Simulation summary

With PET-OMAD-S (machine-learned potential), we obtain for Ag3NbS4 in I-43m a volume per atom of 18.2 Å3/atom.
With revTPSS, we obtain for WMoTaC3 in P-6 (remark: doubtful: it includes the strain energy of another functional's geometry) a ΔEf of -0.27 eV per atom.